First-principles data

formula; symmetry; theory; result
MnTe4V2; Fd-3m, no. 227; r2SCAN+rVV10; "volume magnetization μ0M 0.56 T; spin polarization P at the Fermi energy 100 %"
NaLiSbCl6; P-31c; r2SCAN+rVV10; volume magnetization μ0M 0.053 T
RuSe4Ta; Pmn21, no. 31; r2SCAN+rVV10; "volume magnetization μ0M 0.001 T; spin polarization P at the Fermi energy 6 %"
Fe3IrSc2; P63/mmc, no. 194; DFT-r2SCAN; "volume magnetization μ0M 0.82 T; spin polarization P at the Fermi energy -10 %"
F7PuRb3; Cm, no. 8; DFT-r2SCAN; volume magnetization μ0M 0.20 T
Br8CsFe2Pd; P1, no. 1; r2SCAN+U+rVV10; volume magnetization μ0M 0.21 T
S6TiV2; C2/m, no. 12; r2SCAN+rVV10; "volume magnetization μ0M 0.14 T; spin polarization P at the Fermi energy 76 %"
F5MnRa; P212121, no. 19; r2SCAN+U; volume magnetization μ0M 0.44 T
Mg2Pd13; P-1, no. 2; DFT-r2SCAN; "volume magnetization μ0M 0.11 T; spin polarization P at the Fermi energy -45 %"
Ce3PaRb4S8; R-3m, no. 166; r2SCAN+rVV10; "volume magnetization μ0M 0.12 T; spin polarization P at the Fermi energy 93 %"
Al7Eu2Zn; P4mm, no. 99; DFT-r2SCAN; "volume magnetization μ0M 0.80 T; spin polarization P at the Fermi energy 22 %"
Ba4CuGa4; P42/nmc, no. 137; DFT-r2SCAN; "volume magnetization μ0M 0.035 T; spin polarization P at the Fermi energy 55 %"
Fe5Rh6Zn; Immm, no. 71; DFT-r2SCAN; "volume magnetization μ0M 1.64 T; spin polarization P at the Fermi energy -72 %"
AcBaO6Pu; P-31c, no. 163; DFT-r2SCAN; volume magnetization μ0M 0.070 T
Ni2PdY5; I4/mcm, no. 140; DFT-r2SCAN; "volume magnetization μ0M 0.038 T; spin polarization P at the Fermi energy 12 %"
Nb3O12Ra4V; Im-3m, no. 229; r2SCAN+U; "volume magnetization μ0M 0.082 T; spin polarization P at the Fermi energy -100 %"